{"compound": "ThIr2Si2 (thorium iridium silicide)", "space_group": "P4/nmm, #129", "method": "r²SCAN", "average interband ε₂ between 800 and 2500 nm": 22}
{"compound": "YIr5Si2 (yttrium iridium silicide)", "space_group": "Immm, #71", "method": "r²SCAN", "mean Bader effective charge QB of Y [e]": 1.87, "mean Bader effective charge QB of Ir [e]": -1.01, "mean Bader effective charge QB of Si [e]": 1.59}
{"compound": "CaTi2IrO8 (calcium titanium iridium oxide)", "space_group": "Cmmm, #65", "method": "r²SCAN + spin-orbit coupling", "anisotropy constant K [MJ/m³]": 8.44, "magnetocrystalline anisotropy (MCA) [meV per magnetic atom]": 7.2}
{"compound": "Hf-Mn-Co compound Hf6MnCo5", "space_group": "Cmmm, #65", "method": "r²SCAN", "mean Bader effective charge QB of Hf [e]": 1.33, "mean Bader effective charge QB of Mn [e]": -1.26, "mean Bader effective charge QB of Co [e]": -1.35}
{"compound": "La-Cu-Zn compound LaCu2Zn9", "space_group": "I41/amd, #141", "method": "r²SCAN", "mean atoms-in-molecules (AIM) basin volume for La [Å3]": 22.1, "mean atoms-in-molecules (AIM) basin volume for Cu [Å3]": 14.0, "mean atoms-in-molecules (AIM) basin volume for Zn [Å3]": 14.8}
{"compound": "Rh-Ir-Al compound RhIr2Al3", "space_group": "P4/mmm, #123", "method": "r²SCAN", "N_4d(EF) of Rh in states/(eV·Rh atom)": 0.48, "N_5d(EF) of Ir in states/(eV·Ir atom)": 0.19, "N_3p(EF) of Al in states/(eV·Al atom)": 0.093}
{"compound": "BaSeCl", "space_group": "Immm, #71", "method": "HSE", "theoretical E_gap [eV]": 2.16}
{"compound": "ordered SrMg0.5Zn0.5", "space_group": "P4/mmm, #123", "method": "r²SCAN", "remark": "metallic, and in good metals electrons carry most of the heat", "Wiedemann–Franz estimate of κe at room temperature [W m-1 K-1]": 25, "ratio of bulk to shear moduli (K/G)": 1.58, "P-wave velocity VP [km s⁻¹]": 3.61, "transverse sound velocity [km s⁻¹]": 2.11, "mean sound velocity vm [km s⁻¹]": 2.34, "Debye temperature [K]": 218, "minimum lattice thermal conductivity κ_min [W m-1 K-1]": 0.42}
{"compound": "RbK2NpF6 (rubidium potassium neptunium fluoride)", "space_group": "P21/c, #14", "method": "r²SCAN", "electron effective mass in a direction tilted 2 degrees from the perpendicular to the ab plane [m_0]": 0.57, "me* perpendicular to that axis [m_0]": 0.58}
{"compound": "CsCo2PuBr8 (cesium cobalt plutonium bromide)", "space_group": "R-3, #148", "method": "r²SCAN+U", "saturation magnetization [T]": 0.028}
{"compound": "KLiMgCl4", "space_group": "P21/m", "method": "r²SCAN+rVV10 shifted to the HSE06 gap", "direct absorption onset at α = 1 μm⁻¹ [eV]": 6.44, "theoretical E_onset − Eg [eV]": 0.14, "direct absorption onset at α = 10 μm⁻¹ [eV]": 7.33, "589 nm absorption coefficient due to k-conserving transitions [per μm]": 0.00, "photovoltaic efficiency limit of a 0.5 μm film from direct optical transitions [%]": 0.0}
{"compound": "Fe-Co compound Fe5Co3", "space_group": "R-3m, #166", "method": "r²SCAN", "CIE L*": 78, "redness (a*)": 0.00, "yellowness (b*)": 2, "C*ab": 2}